Computed values

According to PBE, ScInGa2O6 [Cm] (-1% biaxial strain in the (001) plane) (remark: doubtful) has an orientationally averaged effective hole mass (harmonic average) of 4.103 m_0.